Simulation summary

| compound | symmetry | case | theory | remark | result | lab value |
|---|---|---|---|---|---|---|
| Ga2Al4N5As | Cm | neutral Al-on-Ga antisite (next to 4 N), 24-atom cell, from the pure elements | OFR2 | doubtful: it includes the strain energy of another functional's geometry | formation energy E_f -1.60 eV | - |
| monoclinic gallium(II) selenide (GaSe) | #12 | 2D sheet, 2 layers | SOGGA | - | calculated E_g (direct) 1.758 eV | bulk GaSe (ε, P-6m2): smallest direct gap 2.13 eV (single crystal, 4.2 K, magneto-optical absorption) |